{"formula": "Gd3Au3Bi4", "sg": "No. 220", "xc": "r2SCAN+rVV10", "formation energy [eV/atom]": -0.77}